Computed values

Crystal; System; Theory; Remark; E_upright/heaped − E_flat [eV]
a 6-atom Ru cluster on α-cristobalite SiO2(101) with 4.9 NH2 per nm²; unreacted with the surface; rev-vdW-DF2; "the same calculation in r2SCAN+rVV10 missed its lab check; an atom lies within the surface; may include a change of the surface itself; the two forms lie at unlike depths, so it's no preference of shape; the flat form may be barely stable, or a saddle; the surface is metastable, as it has a lower form; the flat form isn't level"; -5.43